Calculated properties

r2SCAN meta-GGA run on Sr2CaAl2P4 (C2/m, #12) finished: highest polar longitudinal optical phonon frequency = 477 cm-1